Simulation summary

[DFT-r2SCAN] K2Li2PdO4 (No. 12): mean Bader charge (K) = 0.82 e, mean Bader charge (Li) = 0.87 e, mean Bader charge (Pd) = 1.35 e, mean Bader charge (O) = -1.18 e
[DFT-r2SCAN] Ho2NiSn6 (No. 65), 119Sn Mössbauer parameters: mean isomer shift against CaSnO3 or SnO2 = 2.06 mm/s
[DFT-r2SCAN] Pt2TiSi (No. 63): bulk modulus = 220 GPa
[r²SCAN+rVV10] C9H9NO4 (No. 2): nearest neighbours (H–O) = 1.02 Å, nearest neighbours (C–H) = 1.08 Å, nearest neighbours (C–O) = 1.23 Å, nearest neighbours (O–N) = 1.23 Å, nearest neighbours (C–C) = 1.38 Å